Simulation summary

Task: estimate the LAK + defect scattering theory result for Ti on a lattice site in Mo (molybdenum) (space group No. 229).
Answer: Δρ_0/c in the dilute limit 0.832 μΩ cm per at.%

Task: estimate the r²SCAN+rVV10 result for Si2H6 adsorbed on Si0.5Ge0.5(100)(2×1) at 1 ML Cl coverage (one Cl on each dimer atom) (1.22 nm² cell) (remark: a lower, reacted state exists; one random arrangement of the alloy).
Answer: Δμ per cell on adsorption (positive for positive end outward) -0.03 e Å, zero-point vibrational energy correction to E_ads 0.02 eV and harmonic-limit adsorption entropy at 250 °C, 1 bar -124 J/(mol K)

Q: What does GGA-PBEsol give for interstitial F at the ⟨100⟩ edge dislocation in W (space group Im-3m) (Burgers vector ⟨100⟩, line along ⟨011⟩, glide plane (011), one defect per 8.9 Å of line) (remark: the same calculation in r2SCAN missed its lab check)?
A: The binding energy to the dislocation (positive = attractive) is 4.87 eV.

Task: estimate the HSE result for a Si atom (bonded to 3 O at 1.58 to 1.63 Å and 1 F at 1.59 Å; bonded to the added F; 4.4 Å into the amorphous SiO2 from the interface) at an O vacancy with added F (charge -1; 3.8 Å into the amorphous SiO2 from the interface) in a stack of SiO2/Si0.75Ge0.25(001) system with the in-plane lattice parameter fixed to that of Si (remark: one small model of the interface; the alloy is an ordered stand-in).
Answer: ground-state IAO charge of Si 1.89 e

Task: estimate the ωB97M-V/SMD//B3LYP-D4 result for the Si(SiH3)F2-SiH3 + HO2⁻ reaction in water (Si–Si bond oxidation, silicon cluster model) (3 further explicit waters, etchant at 1 mol/L, multistep oxidation) (remark: this method missed its lab check).
Answer: Gibbs energy of the fourth transition state relative to the separated reactants (Si-O forms, Si-Si breaks, O-O breaks and H transfer, 25 °C) -18.5 kJ/mol and relative Gibbs energy of the post-reaction complex (25 °C, separated reactants as zero) -597.1 kJ/mol

Q: What does HSE06 on r²SCAN geometries give for an O atom (of a hydroxyl; neighbours Ga at 1.89 Å (which has 3 O), In at 2.16 Å (7 O); H at 0.980 Å; 0.98 Å from the defect) at an O vacancy holding two H (charge +2; as one H on metal and a hydroxyl; the missing O was bonded to 1 In and 2 Ga; nearest metals Ga at 1.6 Å, In at 2.1 Å, Ga at 2.7 Å, Ga at 3.0 Å and In at 3.2 Å) in amorphous indium-gallium oxide (1:1 In:Ga) (remark: such values missed their lab check; a learned potential made the glass; the sign means little, as η is near 1)?
A: The ¹⁷O C_Q is 5.50 MHz and the quadrupole asymmetry parameter η is 0.88.

Task: estimate the r²SCAN result for a Zn atom (bonded to 4 O at 1.88 to 1.96 Å) in non-crystalline In–Ga–Zn oxide with [In]:[Ga]:[Zn] = 1:4:1 (defect-free, quenched sample 1) (remark: such values missed their lab check; a learned potential made the glass).
Answer: ⁶⁷Zn C_Q -15.1 MHz and quadrupole asymmetry parameter η 0.84

Q: What does r²SCAN+rVV10//rev-vdW-DF2 give for CH3I bound to the silicon-terminated (10-11) face of hexagonal-phase MoSi2 (remark: the same calculation in rev-vdW-DF2 missed its lab check)?
A: The surface binding energy of the adsorbate, E_b (negative if bound) is -0.52 eV and the formation energy relative to CH4(g), HI(g) and H2(g) is 0.21 eV.

Task: estimate the r²SCAN result for an O atom (bonded to 1 Ga and 2 Zn; 2.51 Å from the defect) at interstitial H (charge -1; as H on metal; nearest metals Zn at 1.6 Å, Zn at 1.8 Å, Zn at 2.6 Å, Ga at 2.9 Å and Zn at 3.2 Å) in amorphous gallium-zinc oxide (1:5 Ga:Zn) (remark: not checked against measurements; a learned potential made the glass; usually not the lowest form at this charge; without the cell's charged background, about 0.2 eV higher per unit of positive charge; with the core hole its sign may differ).
Answer: O 1s BE shift (initial state only) vs. mean O BE of the defect-free film -0.69 eV and O 1s binding energy shift in the initial-state approximation, relative to the same atom without the defect -0.34 eV

Q: What does HSE06 on r²SCAN+rVV10 geometries give for polar orthorhombic (Pca21) Hf0.5Zr0.5O2 with Gd on 6.25% of the cation sites and compensating vacancies on 1.56% of the O sites ((001) film at -2% biaxial strain, one quasi-random Hf15Zr15Gd2O63 cell, uniform polarization reversal through the tetragonal structure) (remark: 4f levels left out)?
A: The calculated band gap (at the transition state) is 5.2 eV.

Task: estimate the transition-state theory on optB88-vdW//r²SCAN+rVV10 result for RuO4 adsorbed on a full inhibitor layer of benzenethiol (bound by PhSH → C6H5S* + ½ H2; 5.4 per nm²), less one molecule per cell, on clean (111) surface of copper (1.48 nm² cell, gas at 10 Pa) (remark: not checked against measurements; it binds more strongly between the inhibitors; the adsorbed precursor is ionized, so this holds only at about one per cell; with estimated vibrations).
Answer: log10 of the equilibrium site occupancy (fraction of sites) by the intact molecule at 250 °C, neglecting reactions -4.1

Task: estimate the HSE06 on r²SCAN geometries result for an O atom (bonded to 1 Ga and 2 Zn; 2.43 Å from the defect) at interstitial H (charge +1; as a hydroxyl; nearest metals Ga at 2.6 Å, In at 2.8 Å, Ga at 2.9 Å, Zn at 3.0 Å and Zn at 3.4 Å) in low-density amorphous structure of InGaZnO4 at 4.75 grams per cubic centimetre (remark: such values missed their lab check; a learned potential made the glass).
Answer: ¹⁷O C_Q 3.69 MHz

Task: estimate the r²SCAN with HSE06 band edges result for F replacing C in 4H-silicon carbide (on the 2b site with 4 Si neighbours at a mean 1.88 Å) (remark: a charge may not be stable).
Answer: E_ZPL (electron capture, initial charge +2) 1.82 eV, lattice relaxation energy for electron capture by the +2 charge state 0.69 eV, mean phonon energy of the q → q − 1 electron-capture transition with q = +2 36 meV, lower-bound Huang-Rhys factor for capture of an electron by the defect with charge +2 19.2, classical barrier for nonradiative electron capture in the +2 charge state 0.46 eV and emission FWHM at 300 K for electron capture in charge state +2 0.48 eV

Q: What does rev-vdW-DF2 give for CH3NC(CH2)NCH3* + O* → CH3NC(CH2)NCH2* + OH* on Ru(10-11) (remark: not checked against measurements)?
A: The surface reaction energy ΔE, each adsorbate in its own cell is 0.38 eV.

Task: estimate the r²SCAN+rVV10 result for the reaction Si-N + H2 → Si-H + H-N of one molecule with one Si-N bond in vitreous Si2N2O (at one 1.77 Å bond picked for a low transition state, with the attacked Si bonded to 4 N, and the leaving N to 3 Si at angles of 120° and 132° to the bond) (remark: not checked against measurements; a learned potential made the glass).
Answer: E(pre-reaction complex) − E(empty glass) − E(free molecule) 0.54 eV

Task: estimate the r²SCAN-D4/SMD//B3LYP-D4 result for the aqueous oxidation of the Si-H bond of Si(SiH3)(PH2)(OH)-H (a cluster model of silicon with phosphorus) by HO2⁻ (3 further explicit waters, etchant at 1 mol/L, multistep oxidation) (remark: this method missed its lab check).
Answer: Gibbs free energy of activation ΔG‡ at 25 °C for the greatest climb from the reactants or any previously reached minimum 28.8 kJ/mol and log10 of the Eyring rate constant per bond (s⁻¹) at 25 °C and 1 M etchant 7.7

Task: estimate the r²SCAN result for polar orthorhombic (Pca21) HfO2 with Ce on 6.25% of the cation sites ((111) film at -2% biaxial strain, one quasi-random Hf30Ce2O64 cell, single domain, axis 1 the long one and 3 along the polarization as counted from fluorite) (remark: not checked against measurements).
Answer: elastic stiffness coefficient c44 (Voigt notation) 96 GPa, elastic stiffness coefficient c55 (Voigt notation) 95 GPa and elastic stiffness coefficient c66 (Voigt notation) 137 GPa

Task: estimate the r²SCAN+rVV10 result for the reaction La-O + NH3 → La-NH2 + H-O of one molecule with one La-O bond in amorphous LaAlO3 (at one 2.28 Å bond picked for a low transition state, with the attacked La bonded to 6 O, and the leaving O to 3 La at angles of 103° and 114° to the bond, at the transition state) (remark: a learned potential made the glass; other bonds change too; the attacked bond doesn't fully break).
Answer: wavenumber of the imaginary mode with the remaining glass immobilised 672 cm-1, La···O separation of the attacked centre and the leaving atom 2.43 Å, La···N separation of the attacked centre and the guest molecule's N 2.88 Å, N–H distance (N from the molecule, H the transferred atom) 1.42 Å and distance between the leaving-group oxygen and the transferring hydrogen 1.15 Å

Q: What does RPBE//r²SCAN+rVV10 give for the removal of one surface atom as Ti(g) on initially clean TiN(100) with 5.6 nm⁻² of N replaced, each by 2 O (0.71 nm² cell) (remark: not checked against measurements; a rebuilt layer, which a real surface needn't reach; an upper bound)?
A: The energy of removal at the most favourable site found, using surface ligands where any are needed is 7.03 eV.

Q: What does r²SCAN give for Zn-doped rocksalt AlN with 6.25% cation substitution and charge-compensating vacancies on 2.08% of the nitrogen sites (stress-free, one quasi-random Al45Zn3N47 cell) (remark: not checked against measurements)?
A: The cell parameter a is 4.059 Å.

Task: estimate the r²SCAN+rVV10 result for monoclinic P21/c Hf0.5Zr0.5O2 with 6.25% cation-site Ga doping and 1.56% of O sites vacant for charge compensation (clamped to the polar phase's (001) plane at 0% biaxial strain, in its own lowest orientation, one quasi-random Hf15Zr15Ga2O63 cell) (remark: not checked against measurements).
Answer: min(a_pc, b_pc, c_pc) 5.027 Å, middle pseudocubic lattice parameter 5.243 Å and longest pseudocubic lattice parameter 5.261 Å

Task: estimate the RPBE//rev-vdW-DF2 result for the reaction Si3H8* + Cl* → SiH3SiH2SiH2* + HCl* on Si-terminated C54-TiSi2(111) precovered with 10.3 Cl per nm² (1.36 nm² cell) (remark: the surface itself rearranges; the layer rearranges into a lower form than its reference; an adsorbed state may be short-lived; the layer has a lower arrangement that the search missed; the barrier may be too high, as the path starts above the reactants' lowest state; may include a further rebuilding of the surface).
Answer: E_TS − E(separately adsorbed products) 2.37 eV

Task: estimate the collision theory for hard spheres 5 Å across result for the gas-phase oxidative addition Rh(MeCp) + SiH2Cl2 → RhH(SiHCl2)(MeCp) (remark: not checked against measurements; no saddle was found, and the real rate may be far lower; needs a change of spin, so may be far slower; may be far slower at low pressure).
Answer: common logarithm of an upper bound on the second-order rate constant in cm³/molecule/s (100 °C, singlet reaction path, infinite-pressure limit) -9.6, common logarithm of an upper bound on the second-order rate constant in cm³/molecule/s (200 °C, singlet reaction path, infinite-pressure limit) -9.5, common logarithm of an upper bound on the second-order rate constant in cm³/molecule/s (300 °C, singlet reaction path, infinite-pressure limit) -9.5 and common logarithm of an upper bound on the second-order rate constant in cm³/molecule/s (400 °C, singlet reaction path, infinite-pressure limit) -9.4

Task: estimate the r²SCAN-D4//PBE0-D3(BJ) result for the gas-phase reaction La(acac)3 → La(acac)2 + acac (acac: acetylacetonato) (remark: not checked against measurements).
Answer: BDE at 298 K 455.1 kJ/mol

Task: estimate the r²SCAN+rVV10 result for Al0.67Sc0.33N (wurtzite), Ga content 8.33% of cation sites ((0001) film at -3% biaxial strain, one quasi-random Al28Sc16Ga4N48 cell, uniform polarization reversal through the layered hexagonal structure) (remark: this method missed its lab check; real films switch at far lower fields).
Answer: intrinsic coercive field from the maximum slope of the switching path, forward 36.4 MV/cm and homogeneous-switching coercive field from the path's steepest slope, backward 36.7 MV/cm

Q: What does transition-state theory on ωB97M-V//r²SCAN+rVV10 give for 3-hexyne adsorbed on a-TiO2 with an OH site density of 4.1 sites/nm² (1.46 nm² cell, gas at 10 Pa) (remark: not checked against measurements; one patch of a glass that a learned potential made)?
A: The log10 of the equilibrium site occupancy (fraction of sites) by the intact molecule at 250 °C, neglecting reactions is -4.3.

Task: estimate the HSE06 on r²SCAN+rVV10 geometries result for Zn/W co-substituted AlN in the layered hexagonal phase, kept flat, with cation-site fractions of 6.25% and 2.08%, respectively (stress-free, one quasi-random Al44Zn3WN48 cell) (remark: this method missed its lab check).
Answer: calculated band gap (counting any defect levels) 2.1 eV

Task: estimate the r²SCAN+rVV10//rev-vdW-DF2 result for the reaction Pt(CH3)2(cod)* + H* → Pt(CH3)(cod)* + CH4* on Si-terminated PtSi(011) (axes b < a < c) (cod: 1,5-cyclooctadiene) (remark: the same calculation in rev-vdW-DF2 missed its lab check).
Answer: E_act vs. separately adsorbed reactants 0.99 eV

Q: What does r²SCAN+rVV10 give for the reaction O-H* + MoO2Cl2 → O-MoO2Cl* + HCl at a full inhibitor layer of ethanol (bound by EtOH + OH* → C2H5O* + H2O; 3.4 per nm²), less one molecule per cell, on amorphous WO3 with 4.1 × 10¹⁴ OH/cm² (model of W native oxide) (1.46 nm² cell) (remark: not checked against measurements; from a constrained structure, not a true saddle; one patch of a glass that a learned potential made)?
A: The ΔE_TS (vs. separated reactants) is -0.15 eV, the reaction barrier from the adsorbed state is 0.62 eV and the TS energy on the inhibited surface relative to that on the uninhibited surface, each at its best site is 0.14 eV.

Q: What does LAK with a full core hole on r²SCAN geometries give for an O atom (neighbours Ga at 1.96 Å (which has 5 O), Zn at 1.97 Å (4 O), Zn at 1.98 Å (5 O), Zn at 2.06 Å (4 O); 3.55 Å from the defect) at an O vacancy (charge 0; the missing O was bonded to 1 In, 1 Ga and 2 Zn; nearest metals Ga at 1.4 Å, Zn at 1.4 Å, In at 2.5 Å, Zn at 2.7 Å and Zn at 3.4 Å) in non-crystalline In–Ga–Zn oxide with [In]:[Ga]:[Zn] = 1:3:2 (remark: such values missed their lab check; a learned potential made the glass)?
A: The defect-induced shift of the same atom's O K-edge onset is -0.02 eV and the defect-induced shift of the same atom's O K-edge absorption centroid is 0.12 eV.

Q: What does HISS give for near-interface O vacancy in HfO2/GaN(0001) (2.5 Å into the amorphous HfO2 from interface 1, the Ga face, (0001), of GaN against HfO2, at a site bonded to 3 Hf, Fermi level at the VBM of GaN, against O2 molecules) (remark: one site in one model; the defect moves or rebonds away from this site; not checked against measurements)?
A: The ΔH_f (q = 0) is 4.99 eV.

Task: estimate the GGA-PBEsol result for Zn-doped zincblende GaN (12.5% cation substitution) with charge-compensating vacancies on 4.17% of the N sites (stress-free, one quasi-random Ga42Zn6N46 cell) (remark: not checked against measurements).
Answer: cell parameter a 4.526 Å